Computed values

PET-OMAD-S (machine-learned potential) run on Al2As2In4P3Sb (space group R3) finished: elastic tensor component C44 = 23.81 GPa, highest Γ-point phonon frequency of the simulation cell = 367.7 cm⁻¹, alloy formation enthalpy from the R3 parent compounds In4Al2P3As3 and In4Al2P3Sb3 = 5.357 meV per atom, isotropic Poisson ratio (VRH) = 0.301, empirical Vickers hardness estimate = 4.130 GPa, longitudinal sound velocity vl (polycrystalline) = 4.517 km/s
MACE-MPA-0 (machine-learned potential) run on Ca3La4 (space group I4/mmm) finished: elastic tensor component C44 = 21.67 GPa, isotropic Poisson ratio (VRH) = 0.227, longitudinal sound velocity vl (polycrystalline) = 3.293 km/s, vt (polycrystal) = 1.957 km/s, θD^el = 189.8 K